rev-vdW-DF2 run on CH₂C(O)CHC(CH₂)O on O-precovered Ru(0001) (3.9 O/nm²), A = 1.02 nm² finished: Bader net charge Q_ads = -0.99 e, work-function difference between the surface with and without the adsorbate = -0.23 eV, maximum harmonic vibrational wavenumber of the adsorbate = 3105 cm⁻¹
r2SCAN+rVV10 run on Hf(MeCp)2Me(OMe) adsorbed on bare TiN(100), coverage 0.56 per nm², intact finished: sum of the net atomic Bader charges over the adsorbate = -0.13 e, ΔΦ_ads = -0.70 eV
rev-vdW-DF2 run on CCHCHCHCCHO(ads) on Mo(111) finished: Bader net charge Q_ads = -2.35 e, change in work function due to adsorption of one adsorbate per 1.2 nm² = -0.01 eV, maximum harmonic vibrational wavenumber of the adsorbate = 3033 cm⁻¹
r2SCAN+rVV10 run on atomic O adsorbed on bare WC(0001), ending in W, 1.14 adsorbates per nm² finished: sum of the net atomic Bader charges over the adsorbate = -1.15 e, ΔΦ_ads = 0.04 eV, absolute value of the Hirshfeld magnetic moment on the adsorbate = 0.00 μ_B